Calculated properties

With rVV10, we obtain for a neutral sulfur-on-selenium antisite (S_Se) in Pt2S2SeTe (space group P2/m) (24-site supercell) an average DOS within approximately ±0.4 eV of the Fermi level of 0.297 states/eV per atom.

Calculations on an ultrathin sheet of Hf2TiSe4Te2 (space group C2/m) (2 layers thick) with MS0 yield an average DOS within approximately ±0.2 eV of the Fermi level of 0.224 states/eV per atom.

With HSE06, we obtain for Mg3S2Se (space group Cm) a mean nearest-neighbour (NN) distance of selenium for a coordination number of 4 of 2.550 Å.

With r²SCAN+rVV10, we obtain for Heusler TiFe2Sn (space group Fm-3m) a median optical transition energy E_med of 2.263 eV.